DFT results

O interstitial near the amorphous HfO2/amorphous In3GaZn2O8 interface, 0.9 Å into the amorphous HfO2 from interface 1, bonded to 2 Hf + 1 O at charge +1, bonded to 1 Hf + 1 In + 1 Zn at charge -2 | r2SCAN (remark: one site in one model; shallow levels aren't counted) | stable charge with the Fermi level at the VBM of amorphous In3GaZn2O8 1 e | stable charge with the Fermi level at the CBM of amorphous In3GaZn2O8 -2 e
W substituting for In, with H added, near the a-Al2O3/a-In3GaZn2O8 interface, 6.5 Å into the amorphous In3GaZn2O8 from interface 1 | HISS (remark: one site in one model; shallow levels aren't counted) | stable charge with the Fermi level at the VBM of amorphous In3GaZn2O8 4 e | stable charge with the Fermi level at the CBM of amorphous In3GaZn2O8 3 e